r2SCAN+rVV10 gives As2CeF2O6 [P-3m1, No. 164] a heat of formation of -2.2 eV per atom.